Computed values

When CsK2CrF6 in P21/c is calculated with r2SCAN+U shifted to the HSE06 gap, the n∞ is 1.45, the electronic dielectric constant is 2.12, the n(589 nm) is 1.46, the zero-frequency electronic birefringence Δn(0) is 0.006, the double refraction for 589 nm light is 0.006 and the Vd is 82.
We ran r2SCAN shifted to the HSE06 gap on LiN2V in I-42d and found that its n∞ is 2.83, its electronic dielectric constant is 8.01, its n(589 nm) is 3.22, its zero-frequency electronic birefringence Δn(0) is 0.281, its double refraction for 589 nm light is 0.377 and its energy at which direct absorption first reaches 1 per micrometre is 2.68 eV.
When Bi2KRbSr2 in P4mm is calculated with r2SCAN shifted to the HSE06 gap+SOC, the n∞ is 2.65, the electronic dielectric constant is 7.02, the n(589 nm) is 3.26, the zero-frequency electronic birefringence Δn(0) is 0.058, the double refraction for 589 nm light is 0.176 and the energy at which direct absorption first reaches 1 per micrometre is 1.24 eV.
When Cl6LiLuRb2 in Fm-3m is calculated with r2SCAN+rVV10 shifted to the HSE06 gap, the n∞ is 1.70, the electronic dielectric constant is 2.89, the n(589 nm) is 1.72, the Vd is 47, the energy at which direct absorption first reaches 1 per micrometre is 6.91 eV and the theoretical offset of the absorption onset above the band gap is 0.17 eV.
We ran r2SCAN shifted to the HSE06 gap on Ba2O6PaPu in P21/c and found that its n∞ is 2.02, its electronic dielectric constant is 4.08, its n(589 nm) is 2.08, its zero-frequency electronic birefringence Δn(0) is 0.029, its double refraction for 589 nm light is 0.037 and its Vd is 17.
When FI2La in P63/mmc is calculated with r2SCAN shifted to the HSE06 gap+SOC, the n∞ is 2.08, the electronic dielectric constant is 4.34, the n(589 nm) is 2.16, the zero-frequency electronic birefringence Δn(0) is 0.060, the double refraction for 589 nm light is 0.068 and the Vd is 18.
When Ba3CaO9U2 in P-3m1 is calculated with r2SCAN+U shifted to the HSE06 gap, the n∞ is 1.98, the electronic dielectric constant is 3.93, the n(589 nm) is 2.02, the zero-frequency electronic birefringence Δn(0) is 0.012, the double refraction for 589 nm light is 0.013 and the Vd is 35.
When Br5CaKRb2 in Immm is calculated with r2SCAN+rVV10 shifted to the HSE06 gap, the n∞ is 1.63, the electronic dielectric constant is 2.66, the n(589 nm) is 1.66, the zero-frequency electronic birefringence Δn(0) is 0.013, the double refraction for 589 nm light is 0.015 and the Vd is 34.
When KLi2(OH)3 in P21/m is calculated with r2SCAN+rVV10 shifted to the HSE06 gap, the n∞ is 1.54, the electronic dielectric constant is 2.37, the n(589 nm) is 1.55, the zero-frequency electronic birefringence Δn(0) is 0.035, the double refraction for 589 nm light is 0.035 and the Vd is 66.
When Ba0.5Sr0.5Nb2O6 (alloy, P4bm) is measured, the refractive index is 2.3123 (single crystal, at 632.8 nm, in the basal plane) and the size of the birefringence is 0.039 (single crystal, at 632.8 nm, 298 K). When BaNb4O12Sr in P4/mmm is calculated with r2SCAN shifted to the HSE06 gap, the n∞ is 2.27, the electronic dielectric constant is 5.15, the n(589 nm) is 2.39, the zero-frequency electronic birefringence Δn(0) is 0.000, the double refraction for 589 nm light is 0.000 and the Vd is 14.
We ran r2SCAN+U+rVV10 shifted to the HSE06 gap on Cl5FeMg in C2/c and found that its n∞ is 1.81, its electronic dielectric constant is 3.28, its n(589 nm) is 1.90, its zero-frequency electronic birefringence Δn(0) is 0.039, its double refraction for 589 nm light is 0.052 and its Vd is 10.
We ran r2SCAN shifted to the HSE06 gap on BaLaO6Pu in P-31c and found that its n∞ is 2.05, its electronic dielectric constant is 4.22, its n(589 nm) is 2.15, its zero-frequency electronic birefringence Δn(0) is 0.163, its double refraction for 589 nm light is 0.186 and its Vd is 14.
When BeLi4N2 in R-3m is calculated with r2SCAN shifted to the HSE06 gap, the n∞ is 2.03, the electronic dielectric constant is 4.13, the n(589 nm) is 2.12, the zero-frequency electronic birefringence Δn(0) is 0.249, the double refraction for 589 nm light is 0.295 and the Vd is 17.
We ran r2SCAN+rVV10 shifted to the HSE06 gap on Li2ZnI4 in Pnma and found that its n∞ is 2.03, its electronic dielectric constant is 4.12, its n(589 nm) is 2.09, its zero-frequency electronic birefringence Δn(0) is 0.033, its double refraction for 589 nm light is 0.038 and its Vd is 23.
We ran r2SCAN shifted to the HSE06 gap on O10Te2WY2 in C2/c and found that its n∞ is 2.12, its electronic dielectric constant is 4.48, its n(589 nm) is 2.17, its zero-frequency electronic birefringence Δn(0) is 0.072, its double refraction for 589 nm light is 0.078 and its Vd is 28.
We ran r2SCAN+rVV10 shifted to the HSE06 gap on At3Cl3Ti2 in P-62m and found that its n∞ is 2.22, its electronic dielectric constant is 4.92, its n(589 nm) is 2.42, its zero-frequency electronic birefringence Δn(0) is 0.176, its double refraction for 589 nm light is 0.234 and its energy at which direct absorption first reaches 1 per micrometre is 2.26 eV.